First-principles data

CaCo2SiSb (Fmm2); PBEsol+DMFT; max. long-lived d moment (PM state) 0.198 μ_B; max. instantaneous d moment 1.371 μ_B; quasiparticle mass enhancement 1.380
ordered ZnTe₀.₂₅Se₀.₇₅ (Pm-3m); PET-OMat-S (machine-learned potential); polycrystalline longitudinal sound velocity 3.783 km s⁻¹; transverse acoustic velocity vT in polycrystalline form 2.116 km s⁻¹; Debye temperature from elastic constants 255.2 K
In₂Cd₂Ag₂TeSe₅ (P1); PBEsol+D3(BJ); computed Eg 0.00 eV
PNO₂F₆ (Cmmm); rVV10; lowest Γ-point phonon frequency excluding acoustic modes (imaginary reported as negative) 18.40 cm-1
TiSTe (P-6m2), at 6 GPa; DFT (LDA); computed Eg 0.00 eV
InSrS₂Cl (C2/m); GW (G₀W₀@r2SCAN); computed Eg 3.29 eV
Pt5SiP (P4/mmm); HSE12; computed Eg 0.00 eV
SrPbN2 (I-42d); WC (remark: without LO-TO splitting); highest-frequency Γ mode without LO–TO splitting 525 cm-1
SrCa2Cd (P4mm); PET-OMat-S (machine-learned potential); atomic volume 38.1 Å3/atom
Al₃NiCuRu (P3m1); DFT (r2SCAN); computed Eg 0.00 eV
PbGe₄SiN₈ (R3m); mBJ; computed Eg 1.91 eV
SrAl2Te4 (Cccm); AM05; electron band mass 0.32 m₀